- Si(110) surface with all other sites capped by H, band of the twist of BH2 bonded to two Ge (mixed with the wag of H bonded to B and Ge; one mode per cell) at the reacting site after the step B2H6(g) → BH3* + BH3(g) (at two bonded surface atoms (bare Ge and bare Ge)), in-plane cell area of 1.3 nm²: r2SCAN+rVV10 (remark: the product may have lower forms) contrib. of named motion to band 46 %
- uncovered (110) face of molybdenum, band of the rock of CH3 bonded to N (mixed with the antisymmetric N-C stretch of CH3 bonded to N; the 4th highest in wavenumber of 4 such; one mode per cell) at the reacting site before the step NMe2* → MeN=CH2* + H* (earlier: NMe2 is adsorbed alone), in-plane cell area of 1.1 nm²: r2SCAN+rVV10 contrib. of named motion to band 45 %
- hydroxylated monoclinic HfO2(-111), with 2.3 terminal OH and 2.3 bridging OH per nm², band of the skeletal bend at CH bonded to two C (mixed with the C-C stretch of CH bonded to two C; C-N stretch of NH bonded to C and Hf; the highest in wavenumber of 3 such; one mode per cell) at the reacting site after the step OH* + aniline → NHPh* + H2O, 1.3 nm² cell: r2SCAN+rVV10 (remark: the product may have lower forms) contrib. of named motion to band 27 %
- β-Si3N4(0001) with 6.0 NH2 and 6.0 NH per nm², band of the Hf-N stretch of N bonded to two C and Hf (one mode per cell) at the reacting site before the step N-Hf(NH2)(NEtMe)2* + NH3 → N-Hf(NH2)2(NEtMe)* + HNEtMe (earlier: Hf(NEtMe)4 binds at N-H and loses NEtMe as HNEtMe, then NH3 replaces the grafted group's NEtMe with NH2, releasing HNEtMe), 1.5 nm² cell: r2SCAN+rVV10 (remark: less sure, as it couples to atoms that were held) contrib. of named motion to band 27 %
- bare Al(111), band of the antisymmetric deformation of CH3 bonded to Si (mixed with the antisymmetric deformation of CH3 bonded to Al; 4 modes per cell) at the reacting site after the step SiMe3* → SiMe2* + Me* (earlier: SiMe3(NMe2) dissociates at its bond to NMe2), 1.1 nm² cell: r2SCAN+rVV10 (remark: the product may have lower forms) contrib. of named motion to band 71 %
- hydroxylated α-cristobalite SiO2(101) (single silanols, 4.9 OH/nm²), band of the rock of CH3 bonded to Si (mixed with the antisymmetric Si-C stretch of CH3 bonded to Si; the 2nd highest in wavenumber of 3 such; 2 modes per cell) at the reacting site before the step O-SiMe3* + AlMe3 → O-AlMe2* + SiMe4 (earlier: SiMe3(NMe2) binds at O-H and loses NMe2 as HNMe2), in-plane cell area of 1.6 nm²: r2SCAN+rVV10 contrib. of named motion to band 58 %
- hydroxylated hexagonal La2O3(0001) at a coverage of 10.0 OH per nm², band of the bend of OH bonded to three La (mixed with the bend of OH bonded to Hf and two La; the 3rd highest in wavenumber of 3 such; 6 modes per cell) at the reacting site after the step O-H* + HfCl4 → O-HfCl3* + HCl, in-plane cell area of 1.2 nm²: r2SCAN+rVV10 (remark: one of several forms of this termination; the product may have lower forms; less sure, as it couples to atoms that were held) contrib. of named motion to band 77 %
- uncovered (111) face of copper, band of the antisymmetric deformation of CH3 bonded to Si (mixed with the antisymmetric deformation of CH3 bonded to N; umbrella of CH3 bonded to N; 7 modes per cell) at the reacting site after the step SiMe3(NMe2) → SiMe3* + NMe2*, in-plane cell area of 0.9 nm²: r2SCAN+rVV10 (remark: the product may have lower forms) contrib. of named motion to band 75 %